Simulation summary

| compound | space group | case | theory | average nearest-neighbour interatomic distance [angstrom] | extent of the slab's atomic coordinates along the surface normal [angstrom] | minimum nearest-neighbour distance [angstrom] |
|---|---|---|---|---|---|---|
| zinc-blende boron arsenide | - | (110) surface plane, slab thickness = 22.0 Å | r²SCAN | 2.057 | 20.64 | 2.000 |
| hexagonal Sb1 Sc2 Te1 | #194 | (11-20) surface plane, slab thickness = 10.2 Å | r²SCAN | 2.831 | 8.713 | 2.763 |